Relaxed structures from a DFT study of C on Si's site near the interface of nitrided SiO2 on the polar faces of 4H-SiC

They can include metastable forms and reference structures, such as a clean host or a free molecule. Learned potentials proposed many of the starting structures, and made any amorphous part.

A periodic cell (C167H6N26O124Si243, charge -4), relaxed in HSE06:
566
Lattice="10.6704 11.089 0 -11.524 11.089 0 -0.4669 -0.38 26.8402" pbc="T T T"
C -3.554 11.723 0.616
C 7.54 11.816 0.552
C 3.273 7.296 0.721
C 0.196 7.958 0.715
N -0.033 0.316 0.774
C -1.005 3.039 0.843
C -4.78 6.549 0.802
N 8.009 8.652 0.782
C 1.594 13.141 0.751
C -9.444 13.186 0.767
C -1.417 14.009 0.81
C 0.818 16.119 0.834
C -5.255 17.525 0.759
C 2.869 18.413 0.792
C 1.206 5.071 0.901
N -2.727 8.794 0.949
N -5.683 9.566 0.95
N 5.32 9.593 0.888
N -0.563 10.969 0.945
N -2.331 16.905 0.928
Si -0.593 17.493 0.896
N -1.86 5.867 1.044
N -8.594 10.302 1.021
N 2.419 10.255 0.981
N -6.501 12.476 0.985
N 4.561 12.481 0.959
N -4.435 14.675 1.005
N 6.66 14.726 1.003
N -7.344 15.37 1.011
N 3.766 15.382 1.016
Si 7.098 9.948 1.214
C -0.158 19.254 1.243
Si 5.041 7.863 1.273
Si -1.056 9.29 1.342
Si -4.006 9.991 1.345
Si 9.341 12.268 1.29
Si -3.538 18.183 1.345
Si 0.764 3.32 1.442
Si 2.943 5.517 1.447
Si -3.061 7.092 1.446
Si -6.083 7.87 1.38
Si 1.987 8.555 1.358
Si -6.961 10.779 1.435
Si 4.119 10.766 1.391
Si -10.019 11.384 1.422
Si 1.139 11.415 1.406
Si -1.808 12.216 1.353
Si -4.844 12.992 1.396
Si 6.26 12.993 1.357
Si -7.771 13.684 1.399
Si 3.329 13.691 1.397
Si 0.322 14.445 1.438
Si -2.747 15.268 1.425
Si -2.33 4.173 1.463
Si -0.164 6.255 1.495
Si -5.699 15.844 1.454
Si 5.406 15.879 1.467
Si 2.498 16.63 1.462
Si 1.576 19.739 1.488
C -0.513 20.265 2.053
C 5.002 7.778 3.204
C 7.129 10.044 3.185
C 9.255 12.247 3.229
C 0.746 3.346 3.32
C -2.273 4.107 3.335
C 2.887 5.57 3.32
C -0.117 6.297 3.348
C -3.112 7.063 3.324
C -6.071 7.784 3.281
C 1.995 8.502 3.257
C -0.966 9.243 3.252
C -3.957 10.027 3.259
C 4.134 10.747 3.282
C -6.923 10.751 3.326
C -9.916 11.52 3.324
C 1.148 11.474 3.291
C -1.839 12.224 3.252
C -4.795 12.95 3.288
C 6.28 12.96 3.258
C -7.793 13.69 3.303
C 3.282 13.689 3.293
C 0.315 14.426 3.307
C -2.681 15.187 3.304
C -5.664 15.912 3.327
C 5.428 15.933 3.337
C 2.457 16.658 3.33
C -0.529 17.383 3.306
C -3.545 18.125 3.265
C -1.388 20.318 3.265
C 1.698 19.596 3.373
Si 6.733 8.303 3.824
Si 8.861 10.489 3.784
Si 0.349 20.849 3.812
Si 0.303 1.605 3.893
Si 2.457 3.829 3.925
Si -0.547 4.561 3.933
Si -3.542 5.335 3.948
Si 4.597 6.071 3.904
Si 1.599 6.789 3.921
Si -1.402 7.54 3.929
Si -4.383 8.298 3.913
Si 3.726 9.01 3.864
Si 0.729 9.743 3.896
Si -2.252 10.494 3.882
Si -5.233 11.244 3.926
Si 5.866 11.23 3.87
Si -8.229 11.973 3.929
Si 2.863 11.968 3.911
Si -0.126 12.713 3.901
Si 7.986 13.442 3.89
Si -3.104 13.468 3.902
Si -6.088 14.186 3.92
Si 5.002 14.186 3.908
Si 2.018 14.934 3.92
Si -0.959 15.718 3.887
Si -3.955 16.43 3.909
Si 4.148 17.164 3.935
Si 1.14 17.895 3.901
Si -1.814 18.591 3.852
Si -7.336 9.021 3.958
C 8.851 10.482 5.734
C 0.306 1.616 5.802
C 2.454 3.84 5.819
C -0.544 4.575 5.822
C -3.537 5.332 5.833
C 4.588 6.069 5.803
C 1.594 6.795 5.817
C -1.401 7.541 5.82
C -4.384 8.287 5.82
C 6.703 8.287 5.763
C 3.718 9.008 5.783
C 0.734 9.74 5.797
C -2.249 10.485 5.789
C -5.228 11.238 5.829
C 5.855 11.234 5.788
C -8.212 11.973 5.832
C 2.866 11.969 5.809
C -0.121 12.701 5.799
C -3.101 13.449 5.804
C 7.987 13.447 5.798
C -6.08 14.189 5.816
C 5.008 14.19 5.806
C 2.022 14.93 5.815
C -0.971 15.656 5.807
C -3.958 16.417 5.809
C 4.159 17.161 5.828
C 1.174 17.889 5.824
C -1.832 18.632 5.787
C 0.333 20.836 5.795
C -7.344 9.021 5.854
Si 0.741 3.333 6.409
Si -2.26 4.084 6.407
Si 2.888 5.566 6.413
Si -0.12 6.305 6.415
Si -3.109 7.052 6.437
Si 5.013 7.791 6.403
Si 2.02 8.517 6.422
Si -0.97 9.262 6.423
Si -3.957 10.006 6.429
Si 7.15 10.001 6.375
Si -6.938 10.743 6.446
Si 4.153 10.734 6.405
Si -9.933 11.455 6.394
Si 1.16 11.467 6.402
Si -1.827 12.21 6.401
Si 9.27 12.192 6.375
Si -4.803 12.962 6.428
Si 6.286 12.951 6.41
Si -7.785 13.694 6.42
Si 3.301 13.699 6.411
Si 0.306 14.438 6.404
Si -2.676 15.186 6.397
Si -5.656 15.922 6.415
Si 5.426 15.918 6.429
Si 2.445 16.667 6.417
Si -0.55 17.403 6.378
Si -3.528 18.15 6.393
Si 1.592 19.615 6.42
Si -1.381 20.351 6.37
Si -6.088 7.789 6.45
C -1.404 1.106 8.273
C 0.743 3.343 8.304
C -2.264 4.092 8.29
C -5.243 4.824 8.327
C 2.886 5.569 8.302
C -0.126 6.313 8.299
C -3.106 7.047 8.336
C -6.092 7.777 8.345
C 5 7.783 8.31
C -9.079 8.515 8.341
C 2.012 8.516 8.33
C -0.971 9.264 8.323
C -3.961 9.999 8.329
C 7.134 9.999 8.293
C -6.946 10.738 8.347
C 4.145 10.731 8.315
C -9.931 11.463 8.293
C 1.162 11.458 8.29
C -1.829 12.199 8.288
C -4.809 12.961 8.327
C 6.284 12.955 8.313
C -7.782 13.702 8.309
C 3.311 13.697 8.299
C 0.315 14.431 8.302
C -2.691 15.186 8.285
C -5.669 15.919 8.318
C 2.458 16.654 8.309
C -0.555 17.404 8.284
C -3.538 18.14 8.309
C -1.397 20.354 8.299
Si -0.999 2.835 8.857
Si -3.96 3.593 8.932
Si 1.172 5.099 8.886
Si -1.821 5.804 8.934
Si 3.298 7.285 8.948
Si -2.678 8.775 8.948
Si 5.432 9.499 8.931
Si 2.437 10.24 8.948
Si -11.633 10.984 8.918
Si -0.538 10.99 8.935
Si -3.531 11.726 8.94
Si 7.567 11.718 8.919
Si -6.519 12.465 8.948
Si 4.576 12.459 8.931
Si -9.482 13.171 8.885
Si 1.612 13.175 8.883
Si -1.427 13.937 8.861
Si -4.384 14.693 8.933
Si -7.371 15.424 8.945
Si 3.721 15.421 8.947
Si 0.739 16.195 8.88
Si -2.248 16.904 8.916
Si -5.241 17.644 8.932
Si -0.129 19.117 8.934
Si -3.1 19.867 8.917
Si -4.817 6.546 8.955
Si -7.806 7.283 8.96
Si 0.3 8.025 8.951
Si -5.671 9.499 8.96
Si -8.664 10.24 8.955
C -1.009 2.837 10.714
C 1.623 13.159 10.75
C -1.436 13.929 10.717
C -3.955 3.599 10.835
C 1.17 5.112 10.753
C -1.819 5.802 10.842
C -2.678 8.782 10.846
C 5.417 9.487 10.842
C -11.629 10.997 10.836
C -0.533 10.997 10.847
C -3.531 11.727 10.843
C 7.565 11.725 10.827
C -6.526 12.462 10.847
C 4.569 12.457 10.835
C -9.473 13.162 10.753
C -4.382 14.693 10.836
C 0.742 16.202 10.751
C -2.249 16.895 10.83
C -5.246 17.639 10.838
C -3.106 19.873 10.825
C -4.816 6.544 10.854
C -7.812 7.272 10.874
C 3.283 7.275 10.864
C 0.283 8.021 10.867
C -5.678 9.486 10.864
C -8.669 10.234 10.875
C 2.426 10.232 10.868
C -7.373 15.424 10.862
C 3.725 15.419 10.863
C -0.144 19.111 10.857
Si 0.735 3.337 11.134
Si 0.309 14.429 11.133
Si -1.385 1.145 11.423
Si -2.227 4.063 11.431
Si -3.102 7.048 11.436
Si 7.124 10.002 11.438
Si -1.812 12.24 11.434
Si -4.82 12.969 11.439
Si 6.277 12.962 11.431
Si -2.655 15.16 11.428
Si -3.529 18.143 11.418
Si -5.229 4.821 11.477
Si 2.847 5.546 11.482
Si -0.116 6.279 11.484
Si -6.108 7.752 11.495
Si 4.99 7.756 11.483
Si -9.111 8.499 11.477
Si 1.988 8.498 11.481
Si -0.976 9.285 11.474
Si -3.974 10.004 11.457
Si -6.955 10.731 11.46
Si 4.144 10.727 11.451
Si -9.932 11.488 11.492
Si 1.166 11.488 11.495
Si -7.817 13.695 11.457
Si 3.281 13.691 11.455
Si -5.655 15.918 11.471
Si 2.42 16.633 11.483
Si -0.545 17.372 11.472
Si -1.403 20.375 11.457
C 0.733 3.332 12.861
C 0.309 14.42 12.861
C -1.37 1.174 13.33
C -3.097 7.06 13.303
C -3.986 10.013 13.347
C 7.109 10.012 13.331
C 4.135 10.712 13.348
C -1.795 12.266 13.339
C -4.838 12.978 13.313
C 6.257 12.974 13.306
C -3.523 18.153 13.288
C -2.193 4.049 13.355
C -5.191 4.83 13.398
C 2.82 5.506 13.423
C -0.128 6.254 13.445
C -6.127 7.721 13.423
C 4.967 7.723 13.414
C -9.129 8.488 13.368
C 1.966 8.487 13.374
C -0.987 9.317 13.388
C -6.96 10.716 13.355
C -7.838 13.705 13.37
C 3.261 13.703 13.369
C -2.619 15.143 13.352
C -5.618 15.924 13.393
C 2.398 16.592 13.426
C -0.555 17.344 13.432
C -1.411 20.408 13.373
C -9.933 11.511 13.489
C 1.164 11.509 13.491
Si 0.357 1.843 13.881
Si -2.69 2.357 13.917
Si 2.209 3.739 13.874
Si -0.374 4.383 13.888
Si -3.432 5.331 13.917
Si -1.419 7.584 13.95
Si -7.414 8.985 13.923
Si 3.683 8.984 13.924
Si -2.295 10.561 13.945
Si 8.802 10.556 13.93
Si -5.269 11.254 13.941
Si 5.826 11.251 13.931
Si -0.068 12.935 13.885
Si -3.116 13.453 13.922
Si 1.784 14.828 13.875
Si -0.799 15.477 13.883
Si -3.858 16.427 13.908
Si -1.843 18.678 13.935
Si 4.546 5.961 14.044
Si -4.396 8.266 13.968
Si 6.701 8.267 13.955
Si -8.192 11.981 13.998
Si 2.906 11.979 13.995
Si -6.105 14.218 13.981
Si 4.994 14.214 13.984
Si -6.547 5.96 14.053
Si 1.565 6.735 14.081
Si -10.381 9.749 14.053
Si 0.716 9.748 14.061
Si 1.138 17.825 14.066
C 0.733 3.303 15.174
C 0.308 14.395 15.174
H -4.378 8.26 15.449
H 6.72 8.263 15.436
O -3.136 5.451 15.532
O -7.613 8.943 15.547
O -3.563 16.556 15.521
O -2.714 2.186 15.559
O 3.48 8.941 15.55
O -2.55 10.75 15.582
O 8.544 10.738 15.567
O -7.89 12.057 15.626
O 3.207 12.056 15.622
O -3.139 13.287 15.565
N -2.011 18.88 15.649
O 4.513 5.659 15.684
N -1.592 7.777 15.665
N -5.226 11.504 15.687
N 5.865 11.499 15.678
N -6.162 14.187 15.744
N 4.943 14.186 15.75
O 4.115 16.753 15.697
N 0.728 9.433 15.81
N 1.197 17.891 15.845
N 0.309 20.525 15.803
N 1.627 6.803 15.868
Si 7.486 11.839 16.177
Si -3.608 11.853 16.19
H 0.717 3.274 16.262
Si -8.974 8.442 16.268
Si 2.121 8.448 16.283
Si 4.622 12.549 16.283
Si -6.474 12.553 16.284
H 0.292 14.369 16.262
Si -2.106 6.32 16.421
Si -2.536 17.432 16.407
O -0.736 5.448 16.698
Si -0.623 8.777 16.688
Si -6.531 15.572 16.716
Si 4.578 15.572 16.73
O -1.175 16.546 16.687
Si -1.043 19.874 16.682
Si 0.605 6.266 17.182
Si 0.177 17.356 17.155
O -5.402 16.265 17.648
O -4.975 5.159 17.704
O -2.874 6.76 17.742
O 0.021 7.69 17.72
O -3.319 17.907 17.709
O -0.408 18.775 17.707
O -8.529 8.43 17.798
O 2.559 8.473 17.816
O -1.333 9.688 17.819
O 7.47 11.937 17.756
O -3.621 11.966 17.771
O 3.492 15.006 17.838
O -1.735 20.798 17.814
O -6.623 12.598 17.9
O 4.457 12.594 17.9
O -7.593 15.008 17.85
Si -4.227 6.343 18.505
Si -4.63 17.397 18.489
O 1.133 5.663 18.616
O -5.151 7.669 18.63
O 0.74 16.739 18.564
O 5.972 7.613 18.749
O 0.279 0.666 18.833
O -0.144 11.722 18.811
Si -7.519 13.66 18.765
Si 3.555 13.66 18.756
O -9.003 13.062 18.97
O 2.07 13.066 18.968
Si -1.089 10.461 19.212
Si -1.51 21.567 19.213
Si -8.649 8.844 19.337
O -5.071 10.326 19.297
O 6.032 10.296 19.297
Si 7.182 11.446 19.258
Si -3.908 11.465 19.272
Si 2.456 8.859 19.365
O -9.038 10.41 19.365
O 2.077 10.428 19.436
Si -9.806 11.821 19.58
Si 1.274 11.827 19.591
Si -5.572 8.82 19.694
Si 5.537 8.805 19.757
O -2.529 10.826 19.766
O 8.568 10.83 19.759
O -4.015 16.709 19.795
O -3.675 5.825 19.922
O -7.16 8.763 19.944
Si 0.656 6.379 20.04
O 3.942 8.747 19.967
Si 0.288 17.42 20.008
O -0.983 6.215 20.132
O 1.414 7.837 20.08
O 6.963 12.797 20.107
O -1.341 17.205 20.142
O 0.988 18.908 20.057
O -4.102 12.798 20.155
O -6.89 13.844 20.23
O 4.167 13.861 20.224
O -0.387 9.811 20.555
O -0.811 20.912 20.553
Si -2.712 16.534 20.739
O -2.201 3.872 20.803
Si -2.321 5.502 20.754
O -2.581 14.918 20.972
O -4.883 8.391 21.075
O 6.197 8.453 21.172
O -10.104 11.942 21.173
O 0.914 11.974 21.175
Si -3.204 2.692 21.307
O 0.898 16.704 21.322
O 1.16 5.675 21.404
Si -3.619 13.739 21.401
Si 4.691 13.682 21.744
Si -10.915 10.681 21.84
Si 0.172 10.672 21.843
Si -6.415 13.674 21.771
O 6.1 14.476 21.846
O -4.992 14.439 21.916
O -3.526 10.326 22.128
O 7.601 10.405 22.145
O -3.129 17.298 22.072
O -2.577 6.06 22.235
O -6.076 12.147 22.202
O 5.027 12.151 22.153
O -2.488 1.832 22.464
Si -4.548 9.129 22.457
Si 6.598 9.21 22.531
O -2.944 12.817 22.548
O -0.607 0.091 22.739
O -7.578 14.187 22.737
O -9.903 9.894 22.815
O 1.257 9.934 22.784
O -1.056 11.063 22.786
O 3.571 14.169 22.774
Si 0.793 16.767 22.943
Si 1.265 5.766 23.019
Si -2.62 11.302 23.035
Si 8.508 11.424 23.007
O -5.867 9.738 23.137
O 5.312 9.827 23.267
O -3.862 8.073 23.413
O -0.73 16.846 23.422
Si -3.903 17.67 23.422
O 1.784 4.331 23.5
Si -3.409 6.542 23.521
O 2.331 6.885 23.466
O 7.297 8.148 23.47
Si -6.299 11.239 23.529
O 1.45 15.418 23.495
Si 4.864 11.343 23.556
O -5.246 16.787 23.602
O 1.592 18.008 23.574
O -4.711 5.616 23.745
O -0.113 6.136 23.759
O -7.863 11.276 23.797
O 3.293 11.315 23.842
Si 3.128 3.623 24.032
Si 2.755 14.694 24.062
Si -9.12 10.349 24.178
Si 2.05 10.35 24.152
O -6.668 7.195 24.457
O 8.145 11.105 24.548
O -2.995 10.888 24.568
O 4.12 4.673 24.745
O 4.564 7.298 24.702
O -2.951 17.451 24.659
Si -5.877 5.836 24.843
Si 5.243 5.829 24.833
O -2.465 6.571 24.804
Si -8.222 7.494 24.814
Si 2.977 7.5 24.811
O -5.455 11.723 24.832
O 5.712 11.992 24.776
O 3.772 15.674 24.838
Si -1.546 16.728 24.834
O 2.579 9.041 24.887
O -8.537 9.055 24.91
O -8.908 13.587 25.049
Si -0.987 6.065 25.13
O -10.044 11.232 25.131
O 2.158 13.579 25.059
O -1.844 15.174 25.071
O 1.113 11.165 25.159
O -0.044 2.214 25.263
O -2.806 2.362 25.349
O -0.531 13.046 25.263
O -3.336 13.186 25.396
O -1.149 4.494 25.47
Si -3.996 11.721 25.575
Si 7.175 11.961 25.556
Si 0.978 12.676 25.732
Si 1.401 1.64 25.765
Si -1.882 13.773 25.811
Si -1.369 2.931 25.879
O 2.502 6.723 26.149
O -0.799 17.369 26.052
O -5.097 6.024 26.229
O -0.323 7.166 26.152
O -5.476 16.867 26.206
O 2.168 17.847 26.214
H 0.521 15.63 26.596
H 0.777 4.692 26.651
